GGA-PBEsol gives TlNiO3 (thallium nickelate) (No. 62) a net magnetization of 0.01 μ_B/atom. GGA-PBEsol predicts that a (11-20)-oriented surface of Al2B2P3As (No. 156) (8.8 Å thin film) has a calculated electronic band gap of 0.76 eV. HSE predicts that a neutral vacant silver site (VAg) (13-fold site) in Mg5Ag5Zn2 (No. 12) (36-atom host supercell) has a DOS near E_F (about ±0.4 eV) of 0.264 states/eV per atom. GGA-PBEsol gives GaAl4B3P8 (Cm) an E_form of -0.26 eV/atom. r²SCAN gives TiAuAl (No. 194) an E_form of -0.55 eV/atom. HSE gives BiSb3O2S4 (No. 8) a calculated electronic band gap of 1.39 eV. HSE03 gives a (100)-oriented surface of Ta3Ge2 (No. 127) (3.4 Å thin film) a DOS near E_F (about ±0.2 eV) of 0.760 states/eV per atom. HSE predicts that LaBi2Sn3O6Br3 (No. 8) has a calculated electronic band gap of 2.51 eV. GGA-PBEsol gives SrCaSi (F-43m) an E_form of -0.40 eV/atom. r2SCAN+SOC gives a substitutional carbon impurity at the phosphorus site (CP) in CuPS (No. 62) (1/8 substitution) a DOS near E_F (about ±0.4 eV) of 0.211 states/eV per atom. r2SCAN+rVV10 predicts that a substitutional lead impurity at the lithium site (PbLi) (site 1 of 3) in Li5ReO6 (No. 12) (1/20 substitution) has a calculated largest gap near E_F of 1.216 eV and a calculated ε(lowest unoccupied) − ε(highest occupied) of 0.000 eV. GGA-PBEsol gives a substitutional sulfur impurity at the boron site (SB) in KB6 (potassium hexaboride) (No. 221) (1/24 substitution) a ΔE_sub of -1.35 eV. r2SCAN+rVV10 predicts that a (100)-oriented surface of CsCaMnCl6 (No. 5) (6.9 Å thin film) (remark: doubtful: it includes the strain energy of another functional's geometry) has a surface energy of 0.20 J/m^2. When Cu2CdGeSe4 (I-42m) is measured, a = 5.749, c = 11.056 Å (stannite, 300 K). r²SCAN predicts that stannite copper cadmium germanium selenide has a lattice constant a of 5.777 Å and a unit-cell parameter c of 11.07 Å. r²SCAN gives Zr2PtAu3 (No. 99) a lattice constant a of 3.558 Å and a unit-cell parameter c of 8.708 Å. GGA-PBEsol gives a substitutional sulfur impurity at the selenium site (SSe) in TiSe (titanium monoselenide) (No. 187) (1/18 substitution) a DOS near E_F (about ±0.4 eV) of 0.357 states/eV per atom.